Simulation summary

Cr2MoN3 (space group Immm) was studied in MACE-MPA-0 (machine-learned potential), where its E_f equals -0.3 eV per atom.

CsKPtCl3Br3 (space group R3m) was studied in GGA-PBE, where its electron effective mass equals 0.75 m_e.

Within PBE+U, FeOsO4 (space group C2/m) is found to have an E_f of -1.5 eV per atom.

Within MACE-MPA-0 (machine-learned potential), NbTi3O8 (space group C2/m) (+2.4% uniaxial strain parallel to [100]) is found to have an atomic volume of 11 Å3/atom.